Simulation summary

[hybrid DFT (HSE06)] CsTl4F5 (space group P-1, triclinic): theoretical band gap Eg = 4.08 eV
[r²SCAN+rVV10] HgAu2Se2 (space group C2/m, monoclinic): theoretical band gap Eg = 1.52 eV
[hybrid DFT (HSE06)] BeSiN2 (space group Pca21): theoretical band gap Eg = 5.76 eV
[r²SCAN+rVV10] AuNbI6 (space group Cc, monoclinic): theoretical band gap Eg = 0.71 eV
[DFT (r2SCAN)] CsLa2CuTe4 (space group Cmcm, orthorhombic): theoretical band gap Eg = 0.99 eV
[HSEsol] NaAu2P (space group P4/nmm, tetragonal): theoretical band gap Eg = 0.00 eV
[hybrid DFT (HSE06)] TlSbS2 (space group C2/c): theoretical band gap Eg = 1.30 eV; vs experiment: TlSbS2 (P-1): band gap 1.56 eV (300 K, indirect, reflectivity)
[hybrid DFT (HSE06)] ZnGa2SnAs4 (space group I-4, tetragonal): theoretical band gap Eg = 0.88 eV
[an optimally tuned hybrid with spin-orbit coupling] Al2SbAsO6 (space group R3): theoretical band gap Eg = 5.40 eV
[hybrid DFT (HSE06)] Ag2PdBr6 (space group R-3, rhombohedral): theoretical band gap Eg = 1.29 eV
[hybrid DFT (HSE06)] Rb2SiTe2S (space group C2/m, monoclinic): theoretical band gap Eg = 1.70 eV
[hybrid DFT (HSE06)] stannite Cu2ZnGeS4: theoretical band gap Eg = 1.64 eV; vs experiment: band gap 2.25 eV (stannite, 300 K, direct)
[hybrid DFT (HSE06)] Li4Fe3MoO8 (space group R3m, rhombohedral): theoretical band gap Eg = 1.87 eV
[hybrid DFT (HSE06)] NaSbSe2 (space group Fdd2): theoretical band gap Eg = 1.44 eV; vs experiment: NaSbSe2 (Fm-3m): band gap 1.3 eV (298 K, approximate)
[r²SCANh] Na2MgGeO4 (space group Pc, monoclinic): theoretical band gap Eg = 4.96 eV
[hybrid DFT (HSE06)] S2N2 (space group P21/c, monoclinic): theoretical band gap Eg = 3.82 eV